DFT results

According to PBEsol, rhombohedral Nb2TaZr2N5 (space group R3m, rhombohedral) (under biaxial strain of -0.75% in the (0001) plane) has a unit-cell edge length a of 3.126 Å, a cell parameter along the c axis of 38.65 Å, a mass density of 9.430 g/cm³, a ⟨dNN⟩ of 2.201 Å, a smallest first-neighbour distance of niobium of 2.192 Å and a distance from Nb to its farthest first-shell neighbor of 2.222 Å. At the PBEsol level, tetragonal Al2PtNiRu (space group I4mm, tetragonal) shows a D(E) averaged from about 0.2 eV below to about 0.2 eV above EF of 1.166 states/eV per atom. According to PET-MAD-S 1.6 (machine-learned potential), rhombohedral SbBPAs (space group R3m, rhombohedral) has a lowest Γ-point phonon frequency excluding acoustic modes (imaginary reported as negative) of 62.70 1/cm. At the HSE06 level, a sheet of WMoS2Se2 (+0.8% biaxial strain in its plane) shows a calculated direct band gap of 2.060 eV.